Relaxed structures from a DFT study of the L12 Al3Sc(111) / 7 atomic planes of N-terminated rock-salt TaN(111) / L12 Al3Sc(111) junction

They can include metastable forms and reference structures, such as a clean host or a free molecule. Learned potentials proposed many of the starting structures, and made any amorphous part.

The stack (114 Al, 52 N, 38 Sc and 39 Ta atoms), relaxed in r2SCAN under constraints:
243
Lattice="11.4422 0 0 -5.7211 9.9092 0 0 0 43" pbc="T T F"
Al 1.543 1.575 5.94
Sc 4.403 1.575 5.94
Al 7.264 1.575 5.94
Sc 10.124 1.575 5.94
Al 0.113 4.053 5.94
Al 2.973 4.053 5.94
Al 5.834 4.053 5.94
Al 8.694 4.053 5.94
Al -1.318 6.53 5.94
Sc 1.543 6.53 5.94
Al 4.403 6.53 5.94
Sc 7.264 6.53 5.94
Al -2.748 9.007 5.94
Al 0.113 9.007 5.94
Al 2.973 9.007 5.94
Al 5.834 9.007 5.94
Al 0.113 2.401 8.308
Al 2.973 2.401 8.308
Al 5.834 2.401 8.308
Al 8.694 2.401 8.308
Sc -1.318 4.878 8.308
Al 1.543 4.878 8.308
Sc 4.403 4.878 8.308
Al 7.264 4.878 8.308
Al -2.748 7.356 8.308
Al 0.113 7.356 8.308
Al 2.973 7.356 8.308
Al 5.834 7.356 8.308
Sc -4.178 9.833 8.308
Al -1.318 9.833 8.308
Sc 1.543 9.833 8.308
Al 4.403 9.833 8.308
Sc 7.247 3.243 10.623
Al -2.728 5.703 10.643
Al 0.117 0.735 10.714
Al 2.956 0.745 10.702
Al 8.695 0.742 10.691
Al 5.831 0.765 10.674
Al -1.315 3.205 10.663
Al 4.395 3.248 10.7
Al 0.096 5.695 10.691
Al 2.963 5.698 10.682
Al 5.825 5.69 10.685
Al -4.176 8.196 10.677
Al 1.546 8.201 10.696
Sc 4.393 8.168 10.742
Sc 1.539 3.229 10.754
Sc -1.304 8.186 10.783
Al 7.29 1.635 12.94
Al 8.72 4.037 12.872
Sc 1.528 6.533 13.029
Sc 7.337 6.514 12.998
Al 5.848 8.95 13.049
Al 1.534 1.545 13.09
Sc 10.146 1.517 13.142
Sc 4.383 1.608 13.056
Al 4.437 6.466 13.092
Al -2.762 9.002 13.12
Al 0.033 4.005 13.157
Al 2.972 4.055 13.226
Al -1.3 6.479 13.22
Al 2.977 8.995 13.242
Al 0.179 9.127 13.177
Al 5.896 4.026 13.252
Al 1.265 4.911 15.263
Al 6.039 6.274 15.269
Al 3.069 7.113 15.289
Al 0.134 7.555 15.301
Al 4.336 0.04 15.366
Al 0.112 2.356 15.545
Al -2.728 6.999 15.529
Sc -4.293 9.696 15.542
Al 9.789 0.033 15.597
Al 3.265 2.604 15.565
Sc 6.809 1.315 15.694
Sc 8.955 3.762 15.695
N 1.811 1.783 16.729
N 8.206 0.123 16.831
N 7.254 3.102 16.782
N 4.004 3.738 16.936
N -2.212 5.518 16.884
N -3.092 8.323 16.949
N 5.345 9.29 16.934
N 5.095 0.734 16.995
N -1.144 2.546 17.044
N 0.959 4.699 17.096
N 6.112 6.16 17.095
N 3.178 6.947 17.136
N 0.151 7.72 17.167
Ta 4.393 5.407 17.995
Ta 3.027 0.334 18.075
Ta 5.58 2.615 18.07
Ta 7.423 4.786 18.058
Ta 6.631 8.13 18.09
Ta 0.778 9.532 18.121
Ta 0.319 1.131 18.165
Ta 8.527 1.833 18.171
Ta -0.87 4.366 18.17
Ta 1.405 6.4 18.151
Ta -1.658 7.085 18.236
Ta 3.544 8.812 18.247
Ta 2.29 3.409 18.262
N 3.805 1.983 19.315
N -3.624 6.643 19.257
N 9.941 0.755 19.355
N 0.41 2.951 19.423
N 8.922 3.717 19.403
N 5.668 4.468 19.406
N 2.781 5.329 19.397
N 4.951 7.446 19.406
N -1.278 8.998 19.371
N 6.695 1.225 19.469
N -0.168 5.949 19.537
N 1.819 8.164 19.499
N -4.319 9.581 19.498
Ta 1.858 1.546 20.434
Ta 7.112 3.108 20.401
Ta 3.851 3.818 20.511
Ta -2.074 5.575 20.503
Ta 8.232 0.044 20.683
Ta 1.197 4.577 20.671
Ta 6.32 6.21 20.708
Ta -0.026 7.783 20.66
Ta -2.983 8.227 20.706
Ta 5.179 9.278 20.701
Ta 4.9 0.786 20.798
Ta -1.232 2.384 20.816
Ta 3.254 7.077 20.763
N -0.733 4.273 21.745
N 3.066 0.189 21.788
N 0.191 1.046 21.801
N 8.341 1.902 21.802
N 5.358 2.688 21.766
N 7.575 4.825 21.799
N 4.509 5.594 21.775
N 1.388 6.467 21.849
N 6.6 8.015 21.808
N 0.693 9.469 21.836
N 2.344 3.041 21.932
N -1.494 7.144 22.019
N 3.679 8.917 22.077
Ta 0.44 2.818 23.012
Ta 9.043 3.612 23.041
Ta 2.738 5.045 22.974
Ta -3.417 6.681 23
Ta 4.888 7.428 23.016
Ta 6.59 1.335 23.111
Ta 5.653 4.324 23.125
Ta 2.003 8.156 23.078
Ta 3.732 1.854 23.178
Ta -0.211 5.707 23.212
Ta -1.106 9.016 23.17
Ta -4.157 9.497 23.185
N 6.249 6.089 24.076
N 0.237 7.624 24.145
N 1.885 1.339 24.244
N 7.06 3.172 24.173
N 3.202 6.857 24.185
N -1.271 2.371 24.259
N 3.908 3.779 24.283
N -1.97 5.409 24.282
N 5.416 9.165 24.29
N 7.901 0.055 24.357
N 1.081 4.506 24.375
N -2.853 8.251 24.397
N 5.176 0.803 24.654
Ta 9.714 0.615 24.938
Sc 3.395 0.089 25.603
Al 2.388 3.801 25.648
Sc 5.224 2.83 25.654
Sc -0.669 3.932 25.689
Al -2.242 6.73 25.693
Al 6.833 0.474 25.869
Al 0.952 1.419 25.925
Al 7.868 3.507 25.878
Al 6.35 5.949 25.944
Al 3.488 6.658 26
Al 0.385 7.546 25.982
Al 5.608 8.577 26.064
Al 3.63 9.447 27.729
Al -0.694 1.985 28.03
Al 3.611 4.551 27.982
Al -3.596 6.962 28.036
Sc 7.881 1.917 28.148
Al -2.139 4.436 28.123
Al 6.383 4.379 28.11
Sc 2.244 2.105 28.197
Al 0.703 4.493 28.211
Al 2.095 6.971 28.181
Al 0.712 9.343 28.214
Al -4.818 9.526 28.185
Al 5.029 1.891 28.294
Sc -0.797 6.905 28.263
Sc 5.045 6.994 28.27
Al -2.128 9.408 28.4
Sc 10.738 0.332 30.459
Al 0.729 2.819 30.55
Al 9.327 2.805 30.529
Sc 2.183 5.283 30.514
Sc 7.876 5.283 30.476
Sc 5.059 0.314 30.632
Al 7.902 0.318 30.561
Al 2.174 0.362 30.609
Al 3.631 2.822 30.582
Al 6.475 2.794 30.583
Al -0.701 5.262 30.595
Al 5.033 5.276 30.566
Al 0.738 7.743 30.602
Al -2.137 7.758 30.626
Al 3.591 7.775 30.579
Al 6.476 7.785 30.58
Al 0.741 1.155 32.951
Al 3.601 1.155 32.951
Al 6.462 1.155 32.951
Al 9.322 1.155 32.951
Sc -0.69 3.632 32.951
Al 2.171 3.632 32.951
Sc 5.032 3.632 32.951
Al 7.892 3.632 32.951
Al -2.12 6.11 32.951
Al 0.741 6.11 32.951
Al 3.601 6.11 32.951
Al 6.462 6.11 32.951
Sc -3.55 8.587 32.951
Al -0.69 8.587 32.951
Sc 2.171 8.587 32.951
Al 5.032 8.587 32.951
Al -0.69 1.981 35.319
Sc 2.171 1.981 35.319
Al 5.032 1.981 35.319
Sc 7.892 1.981 35.319
Al -2.12 4.458 35.319
Al 0.741 4.458 35.319
Al 3.601 4.458 35.319
Al 6.462 4.458 35.319
Al -3.55 6.935 35.319
Sc -0.69 6.935 35.319
Al 2.171 6.935 35.319
Sc 5.032 6.935 35.319
Al -4.98 9.413 35.319
Al -2.12 9.413 35.319
Al 0.741 9.413 35.319
Al 3.601 9.413 35.319

One of the parted halves (60 Al and 20 Sc atoms), relaxed in r2SCAN with the first 32 atoms held:
80
Lattice="11.4422 0 0 -5.7211 9.9092 0 0 0 43" pbc="T T F"
Al 1.543 1.575 6.5
Sc 4.403 1.575 6.5
Al 7.264 1.575 6.5
Sc 10.124 1.575 6.5
Al 0.113 4.053 6.5
Al 2.973 4.053 6.5
Al 5.834 4.053 6.5
Al 8.694 4.053 6.5
Al -1.318 6.53 6.5
Sc 1.543 6.53 6.5
Al 4.403 6.53 6.5
Sc 7.264 6.53 6.5
Al -2.748 9.007 6.5
Al 0.113 9.007 6.5
Al 2.973 9.007 6.5
Al 5.834 9.007 6.5
Al 0.113 2.401 8.868
Al 2.973 2.401 8.868
Al 5.834 2.401 8.868
Al 8.694 2.401 8.868
Sc -1.318 4.878 8.868
Al 1.543 4.878 8.868
Sc 4.403 4.878 8.868
Al 7.264 4.878 8.868
Al -2.748 7.356 8.868
Al 0.113 7.356 8.868
Al 2.973 7.356 8.868
Al 5.834 7.356 8.868
Sc -4.178 9.833 8.868
Al -1.318 9.833 8.868
Sc 1.543 9.833 8.868
Al 4.403 9.833 8.868
Al 0.117 0.748 11.247
Al 2.97 0.748 11.247
Al 5.838 0.748 11.247
Al 8.691 0.747 11.247
Al -1.317 3.232 11.247
Al 4.404 3.232 11.247
Al -2.743 5.702 11.247
Al 0.109 5.702 11.247
Al 2.978 5.702 11.247
Al 5.83 5.702 11.247
Al -4.177 8.186 11.247
Al 1.544 8.186 11.247
Sc 1.544 3.227 11.263
Sc 7.265 3.227 11.263
Sc -1.317 8.182 11.263
Sc 4.404 8.182 11.263
Sc 4.404 1.576 13.593
Sc 10.125 1.576 13.593
Sc 1.544 6.531 13.593
Sc 7.265 6.53 13.593
Al 1.545 1.6 13.661
Al 7.266 1.6 13.66
Al 0.134 4.042 13.658
Al 2.954 4.042 13.66
Al 5.855 4.041 13.658
Al 8.675 4.042 13.66
Al -1.316 6.555 13.661
Al 4.405 6.555 13.66
Al -2.727 8.996 13.658
Al 0.094 8.997 13.66
Al 2.995 8.996 13.658
Al 5.815 8.996 13.66
Sc -1.314 4.879 15.95
Sc 4.407 4.879 15.951
Sc -4.176 9.834 15.951
Sc 1.546 9.834 15.95
Al 0.136 2.412 16.12
Al 2.954 2.416 16.115
Al 5.858 2.412 16.12
Al 8.676 2.416 16.114
Al 1.548 4.854 16.117
Al 7.269 4.854 16.117
Al -2.725 7.367 16.12
Al 0.094 7.371 16.115
Al 2.997 7.367 16.119
Al 5.815 7.37 16.115
Al -1.314 9.809 16.117
Al 4.407 9.808 16.118

One of the parted halves (57 Al, 52 N, 19 Sc and 39 Ta atoms), relaxed in r2SCAN with the first 32 atoms held:
167
Lattice="11.4422 0 0 -5.7211 9.9092 0 0 0 43" pbc="T T F"
Al 0.52 1.451 33.515
Al 3.38 1.451 33.515
Al 6.241 1.451 33.515
Al 9.101 1.451 33.515
Sc -0.911 3.928 33.515
Al 1.95 3.928 33.515
Sc 4.811 3.928 33.515
Al 7.671 3.928 33.515
Al -2.341 6.406 33.515
Al 0.52 6.406 33.515
Al 3.38 6.406 33.515
Al 6.241 6.406 33.515
Sc -3.771 8.883 33.515
Al -0.911 8.883 33.515
Sc 1.95 8.883 33.515
Al 4.811 8.883 33.515
Al -0.911 2.277 35.883
Sc 1.95 2.277 35.883
Al 4.811 2.277 35.883
Sc 7.671 2.277 35.883
Al -2.341 4.754 35.883
Al 0.52 4.754 35.883
Al 3.38 4.754 35.883
Al 6.241 4.754 35.883
Al -3.771 7.231 35.883
Sc -0.911 7.231 35.883
Al 1.95 7.231 35.883
Sc 4.811 7.231 35.883
Al -5.201 9.709 35.883
Al -2.341 9.709 35.883
Al 0.52 9.709 35.883
Al 3.38 9.709 35.883
N 6.326 6.111 17.621
N 8.019 0.041 17.672
N 4.98 0.741 17.665
N 1.847 1.51 17.694
N -1.187 2.348 17.663
N 4.085 3.867 17.692
N 1.07 4.607 17.674
N -2.045 5.277 17.673
N 3.25 6.882 17.715
N -2.921 8.405 17.742
N 5.455 9.138 17.691
N 7.173 3.074 17.79
N 0.174 7.637 17.789
Ta 3.204 0.331 18.428
Ta -0.608 4.127 18.441
Ta 4.598 5.6 18.374
Ta 1.547 6.38 18.436
Ta 6.829 7.901 18.448
Ta 0.558 9.456 18.427
Ta 0.083 0.967 18.472
Ta 8.527 1.767 18.465
Ta 7.705 4.842 18.468
Ta 5.367 2.61 18.784
Ta 2.443 3.264 18.759
Ta 3.672 8.764 18.825
Ta -1.59 7.039 18.864
N 9.842 0.806 19.86
N 3.756 1.756 19.905
N 0.508 2.804 19.945
N 5.738 4.481 19.935
N -0.225 5.699 19.905
N -3.633 6.6 19.886
N 4.935 7.326 19.943
N -4.3 9.657 19.935
N 6.788 1.156 19.95
N 8.789 3.627 20.019
N 2.704 5.181 19.991
N 1.869 8.06 20.002
N -1.141 8.935 20.015
Ta 3.932 3.674 21.006
Ta 1.981 1.617 21.125
Ta -2.121 5.546 21.11
Ta 0.027 7.482 21.131
Ta 5.206 9.252 21.114
Ta 2.506 9.89 21.093
Ta 6.99 3.026 21.152
Ta -2.927 8.245 21.225
Ta -1.19 2.342 21.313
Ta 0.909 4.559 21.269
Ta 6.176 6.123 21.277
Ta 3.272 6.917 21.295
Ta 5.037 0.721 21.379
N 4.425 5.413 22.292
N 6.613 7.97 22.29
N 0.716 9.32 22.331
N 3.143 0.162 22.404
N 0.301 0.975 22.388
N 8.361 1.857 22.412
N 2.32 3.418 22.44
N -1.03 4.136 22.41
N 7.601 4.83 22.439
N 1.499 6.389 22.444
N 5.329 2.688 22.453
N -1.45 7.174 22.554
N 3.611 8.703 22.558
Ta 3.594 2.03 23.531
Ta 0.523 2.847 23.521
Ta -3.335 6.733 23.541
Ta 4.952 7.278 23.548
Ta 9.874 0.702 23.612
Ta 6.593 1.232 23.667
Ta 5.793 4.531 23.658
Ta 2.891 5.174 23.703
Ta -0.223 5.679 23.658
Ta -1.039 9.054 23.718
Ta -4.23 9.426 23.713
Ta 1.854 8.398 23.797
Ta 9.019 3.464 23.895
N 1.859 1.382 24.731
N 6.332 6.171 24.739
N 3.18 6.922 24.738
N 0.242 7.62 24.74
N 5.435 9.139 24.694
N 7.072 3.182 24.777
N -1.988 5.456 24.833
N 8.081 0.125 24.857
N 3.955 3.824 24.903
N 1.11 4.557 24.87
N -2.825 8.323 24.938
N 4.881 0.841 24.961
N -0.921 2.233 24.992
Sc 3.2 0.188 26.104
Sc 5.323 2.62 26.058
Al 0.541 1.57 26.188
Al 2.35 3.844 26.22
Sc -0.745 4.108 26.208
Al -2.302 6.826 26.242
Al 7.839 3.682 26.506
Al 5.074 8.859 26.496
Al 8.037 0.848 26.555
Al 6.268 6.25 26.579
Al 3.284 6.713 26.578
Al 0.351 7.477 26.57
Al 0.428 9.714 28.538
Sc 1.917 2.35 28.65
Al 6.183 4.631 28.642
Al 3.373 4.792 28.581
Al -3.765 7.282 28.608
Al -5.132 9.784 28.602
Al -0.924 2.307 28.713
Al -2.333 4.747 28.692
Al 3.425 9.692 28.699
Al 4.751 2.232 28.834
Sc 7.64 2.215 28.831
Al 0.498 4.809 28.772
Sc -0.983 7.239 28.825
Sc 4.851 7.244 28.794
Al 1.923 7.295 28.766
Al -2.386 9.717 28.934
Sc 7.661 5.575 31.037
Al 7.684 0.594 31.148
Sc 10.547 0.625 31.075
Al 0.515 3.117 31.1
Al 3.381 3.111 31.114
Al 9.126 3.108 31.126
Al -0.913 5.56 31.15
Sc 1.958 5.588 31.088
Al 4.811 5.562 31.128
Al 0.53 8.063 31.148
Al 6.267 8.068 31.132
Sc 4.837 0.611 31.169
Al 1.953 0.651 31.15
Al 6.232 3.092 31.163
Al -2.353 8.059 31.18
Al 3.401 8.058 31.151
